Simulation summary

ωB97M-V//ωB97X-D3(BJ) predicts that gaseous Se(tBu)Cl (name: (tert-butyl)chloroselenium) has a change in cation energy upon geometry optimization from the neutral structure of -0.11 eV. ωB97M-V//ωB97X-D3(BJ) predicts that gaseous RhH2Cl (name: chlorodihydridorhodium) (remark: a species has a lower, rearranged form; a ground state's spin is unsure) has an energy of the optimised, rearranged cation relative to the vertically ionised molecule of -0.38 eV. ωB97M-V//ωB97X-D3(BJ) gives gaseous RuCl2(CO) (name: carbonyldichlororuthenium) (remark: a ground state's spin is unsure) a change in cation energy upon geometry optimization from the neutral structure of -0.34 eV. ωB97M-V//ωB97X-D3(BJ) predicts that gaseous Zr(NMe2) (name: (dimethylamido)zirconium) (remark: a ground state's spin is unsure) has an energy of the optimised, rearranged cation relative to the vertically ionised molecule of -0.10 eV. ωB97M-V//ωB97X-D3(BJ) predicts that gaseous SiMeI2 (name: diiodo(methyl)silicon) has a change in cation energy upon geometry optimization from the neutral structure of -0.95 eV and an anion relaxation energy (E_relaxed − E_neutral geometry) of -0.92 eV. ωB97M-V//ωB97X-D3(BJ) gives gaseous CHBr3 (name: tribromomethane) an energy of the optimised, rearranged cation relative to the vertically ionised molecule of -0.30 eV. ωB97M-V//ωB97X-D3(BJ) predicts that gaseous Si(iBu)Cl2 (name: dichloro(isobutyl)silicon) has a change in cation energy upon geometry optimization from the neutral structure of -1.23 eV and an anion relaxation energy (E_relaxed − E_neutral geometry) of -0.92 eV. ωB97M-V//ωB97X-D3(BJ) gives gaseous SiMe(SH) (name: methyl(sulfanyl)silicon) a change in cation energy upon geometry optimization from the neutral structure of -0.40 eV and an anion relaxation energy (E_relaxed − E_neutral geometry) of -0.21 eV. ωB97M-V//ωB97X-D3(BJ) gives gaseous SiClI2 (name: chlorodiiodosilyl radical) a change in cation energy upon geometry optimization from the neutral structure of -0.99 eV and an anion relaxation energy (E_relaxed − E_neutral geometry) of -0.95 eV. ωB97M-V//ωB97X-D3(BJ) gives gaseous Mo(CO)4(PMe3) (name: tetracarbonyl(trimethylphosphine)molybdenum) a change in cation energy upon geometry optimization from the neutral structure of -0.33 eV and an anion relaxation energy (E_relaxed − E_neutral geometry) of -0.13 eV. ωB97M-V//ωB97X-D3(BJ) predicts that gaseous GaEt2Cl (name: chlorodiethylgallium) has a change in cation energy upon geometry optimization from the neutral structure of -0.66 eV. ωB97M-V//ωB97X-D3(BJ) predicts that gaseous MoCpH(CO)3 (name: tricarbonyl(cyclopentadienyl)hydridomolybdenum) has a change in cation energy upon geometry optimization from the neutral structure of -0.44 eV. ωB97M-V//ωB97X-D3(BJ) gives gaseous GaMe(iBu) (name: isobutyl(methyl)gallium) a change in cation energy upon geometry optimization from the neutral structure of -1.15 eV and an anion relaxation energy (E_relaxed − E_neutral geometry) of -0.45 eV. ωB97M-V//ωB97X-D3(BJ) gives gaseous Co(SiH3)(CO)4 (name: tetracarbonyl(silyl)cobalt) a change in cation energy upon geometry optimization from the neutral structure of -0.89 eV and an anion relaxation energy (E_relaxed − E_neutral geometry) of -0.67 eV. ωB97M-V//ωB97X-D3(BJ) predicts that gaseous Pd(CO)2 (name: dicarbonylpalladium) has a change in cation energy upon geometry optimization from the neutral structure of -0.24 eV and an anion relaxation energy (E_relaxed − E_neutral geometry) of -0.12 eV. ωB97M-V//ωB97X-D3(BJ) predicts that gaseous ZnH(OEt) (name: ethoxohydridozinc) has a change in cation energy upon geometry optimization from the neutral structure of -0.30 eV. ωB97M-V//ωB97X-D3(BJ) gives gaseous SiH2Me (name: dihydrido(methyl)silicon) a change in cation energy upon geometry optimization from the neutral structure of -0.85 eV and an anion relaxation energy (E_relaxed − E_neutral geometry) of -0.50 eV. ωB97M-V//ωB97X-D3(BJ) predicts that gaseous TiOF (name: fluorooxotitanium) has a change in cation energy upon geometry optimization from the neutral structure of -0.74 eV. ωB97M-V//ωB97X-D3(BJ) predicts that gaseous GaBr3(py) (name: tribromo(pyridine)gallium) has a change in cation energy upon geometry optimization from the neutral structure of -0.83 eV and an anion relaxation energy (E_relaxed − E_neutral geometry) of -0.39 eV. ωB97M-V//ωB97X-D3(BJ) predicts that gaseous ScF (name: scandium monofluoride) (remark: spin-contaminated; not a one-electron transition, so may not be a spectrum's first strong band) has a change in cation energy upon geometry optimization from the neutral structure of -0.01 eV. ωB97M-V//ωB97X-D3(BJ) gives gaseous HfCl2 (name: hafnium dichloride) a change in cation energy upon geometry optimization from the neutral structure of -0.59 eV and an anion relaxation energy (E_relaxed − E_neutral geometry) of -0.09 eV. ωB97M-V//ωB97X-D3(BJ) gives gaseous MgH(NH2) (name: amidohydridomagnesium) a change in cation energy upon geometry optimization from the neutral structure of -0.28 eV. ωB97M-V//ωB97X-D3(BJ) predicts that gaseous GaMe3(OH2) (name: aquatrimethylgallium) has a change in cation energy upon geometry optimization from the neutral structure of -1.16 eV. ωB97M-V//ωB97X-D3(BJ) gives gaseous InMe(acac) (name: (acetylacetonato)(methyl)indium) a change in cation energy upon geometry optimization from the neutral structure of -1.22 eV and an anion relaxation energy (E_relaxed − E_neutral geometry) of -0.57 eV. ωB97M-V//ωB97X-D3(BJ) predicts that gaseous HCOF (name: formyl fluoride) has a change in cation energy upon geometry optimization from the neutral structure of -0.34 eV. ωB97M-V//ωB97X-D3(BJ) predicts that gaseous GeF (name: fluorogermylidyne radical) has a change in cation energy upon geometry optimization from the neutral structure of -0.10 eV and an anion relaxation energy (E_relaxed − E_neutral geometry) of -0.08 eV. ωB97M-V//ωB97X-D3(BJ) predicts that gaseous WCl2(NH2) (name: amidodichlorotungsten) (remark: a ground state's spin is unsure) has a change in cation energy upon geometry optimization from the neutral structure of -0.34 eV and an anion relaxation energy (E_relaxed − E_neutral geometry) of -0.02 eV. ωB97M-V//ωB97X-D3(BJ) gives gaseous IrF3(NH2) (name: amidotrifluoroiridium) (remark: a ground state's spin is unsure; spin-contaminated) a change in cation energy upon geometry optimization from the neutral structure of -0.15 eV. ωB97M-V//ωB97X-D3(BJ) gives gaseous LaCl2(NHMe) (name: dichloro(methylamido)lanthanum) a change in cation energy upon geometry optimization from the neutral structure of -0.87 eV and an anion relaxation energy (E_relaxed − E_neutral geometry) of -0.08 eV. ωB97M-V//ωB97X-D3(BJ) gives gaseous CH3CF2CH3 (name: 2,2-difluoropropane) a change in cation energy upon geometry optimization from the neutral structure of -0.82 eV. ωB97M-V//ωB97X-D3(BJ) predicts that gaseous AlH(OSiH3) (name: hydrido(siloxo)aluminium) has a change in cation energy upon geometry optimization from the neutral structure of -0.99 eV and an anion relaxation energy (E_relaxed − E_neutral geometry) of -0.41 eV. ωB97M-V//ωB97X-D3(BJ) gives gaseous Si(SiH3)Cl2 (name: dichloro(silyl)silicon) a change in cation energy upon geometry optimization from the neutral structure of -0.98 eV and an anion relaxation energy (E_relaxed − E_neutral geometry) of -0.82 eV.